Calculated properties

Mg2BeZnSe4 (I-42m) / r2SCAN (remark: without LO-TO splitting) / highest Γ-point phonon frequency: 452 cm^-1
PdIn2 (No. 225) / MACE-MPA-0 (machine-learned potential) (remark: without LO-TO splitting) / highest Γ-point phonon frequency: 133 cm^-1
Ga4NP2As (No. 8), ε_biax = +2.4% in the (001) plane, all other strains zero / PBEsol (remark: without LO-TO splitting) / highest Γ-point phonon frequency: 529 cm^-1
ScAsSe (I4/mmm) / r2SCAN (remark: without LO-TO splitting) / highest Γ-point phonon frequency: 217 cm^-1
ScAlN2 (No. 166), 10 GPa / PBEsol (remark: without LO-TO splitting) / highest Γ-point phonon frequency: 714 cm^-1
Li2CaSiSe4 (No. 82) / PET-MAD-S 1.6 (machine-learned potential) (remark: without LO-TO splitting) / highest Γ-point phonon frequency: 410 cm^-1
Mg2Ta2O7 (No. 12) / HSE06 (remark: without LO-TO splitting) / highest Γ-point phonon frequency: 965 cm^-1
HgInPS (R3m) / PET-MAD-S 1.6 (machine-learned potential) (remark: without LO-TO splitting) / highest Γ-point phonon frequency: 332 cm^-1
FrPtF6 (No. 166), +1% (0001) biaxial strain / HSE03 (remark: doubtful: the run may have ended in a false, metastable or unconverged electronic or spin state; without LO-TO splitting) / highest Γ-point phonon frequency: 653 cm^-1
MnP-type tungsten phosphide (No. 62), ε_biax = +2% in the (010) plane, all other strains zero / PBEsol (remark: without LO-TO splitting) / highest Γ-point phonon frequency: 395 cm^-1
BaRuCoAs2 (No. 119) / HSE06 (remark: without LO-TO splitting) / highest Γ-point phonon frequency: 316 cm^-1
Zr3IrNi2Zn3 (P-62m) / MACE-MPA-0 (machine-learned potential) (remark: without LO-TO splitting) / highest Γ-point phonon frequency: 203 cm^-1
LaLu2Zn (No. 99) / PET-OMat-S (machine-learned potential) (remark: without LO-TO splitting) / highest Γ-point phonon frequency: 129 cm^-1
Ca2Zn3 (No. 164) / PET-OMat-S (machine-learned potential) (remark: without LO-TO splitting) / highest Γ-point phonon frequency: 205 cm^-1
Fr2MoAgCl6 (No. 225), at the lattice parameters of Fr2MoAgBr6 / HSE06 (remark: without LO-TO splitting) / highest Γ-point phonon frequency: 264 cm^-1
Na2TlInCl4 (No. 10) / PBEsol (remark: without LO-TO splitting) / highest Γ-point phonon frequency: 169 cm^-1